Computed values

Task: estimate the r2SCAN result for BaFe2Sb2Sc4 (#123).
Answer: crystallographic density D_x 5.00 g/cm^3, formation energy with respect to competing phases 114 meV per atom, crystal binding energy relative to isolated atoms 4.20 eV/atom and density of states at the Fermi energy 0.53 per eV per atom

Task: estimate the r2SCAN result for Ni5PdTaTe2 (#12).
Answer: atomic volume 15.7 Å³ per atom

Q: What does HSE06 give for SbI (antimony monoiodide) (#12)?
A: The calculated minimum direct band gap is 1.49 eV.

Task: estimate the the study of doping limits (r2SCAN+rVV10, against HSE06's band edges) result for O8Sn2W3 (#160).
Answer: p-type doping limit above the VBM 0.07 eV, CBM energy minus n-type Fermi-level pinning energy 0.15 eV and lower of the n-type and p-type doping limits 0.07 eV

Task: estimate the r2SCAN result for BaPd2Y (#59).
Answer: atomic volume 27.0 Å³ per atom

Q: What does r2SCAN+U give for Cr7IrNb8O32 (#2)?
A: The bulk modulus B_0 is 187 GPa.

Task: estimate the HSE06 result for monoclinic LaTaO4 (P21/c).
Answer: E_f -3.36 eV/atom

Task: estimate the r2SCAN result for the (001) surface of Mg18Ni8ZnGaSb8Te12 (Pm) (remark: on the second side of (001), next to Ni).
Answer: r²SCAN barrier height ΔE‡ for dissociating adsorbed H2 0.01 eV and r2SCAN saddle-point energy for H2 dissociation -0.48 eV

Task: estimate the r2SCAN result for ordered HfGe0.5Si1.5 (#59).
Answer: E_f -0.54 eV/atom

Task: estimate the r2SCAN result for Ag16Hg7O32RhSi8 (#35).
Answer: atomic volume 14.1 Å³ per atom

Q: What does PET-MAD corrected by r2SCAN+U, by classical dynamics give for Ga2Ge3La10Mg5O29 (#1)?
A: The O diffusion activation energy E_a (2% of O sites vacant, MD with a DFT-corrected MLIP) is 0.59 eV, the log10 of the O tracer diffusion coefficient (or its upper bound) at 1200 K with 2% O vacancies, from MD with a DFT-corrected potential is -6.16 cm²/s and the logarithm of the oxygen ion conductivity (or its upper limit) at 1200 K with 2% vacancies on the oxygen sublattice is -0.48 log₁₀ of S/cm.

Task: estimate the the study of a defect (r2SCAN, against HSE06's band edges) result for interstitial H in Cu2SiSeS2 (Cmc21).
Answer: E_form (mid-gap Fermi level, growth conditions favoring the defect) 1.51 eV